Computed values

surface reaction MoO2Br2(ads) + Si(ads) → MoO2Br(ads) + SiBr(ads) on Mo(111) | rev-vdW-DF2 (remark: this method missed its lab check; a reactant or product has no intact minimum) | Ea relative to separately adsorbed reactants: 0.92 eV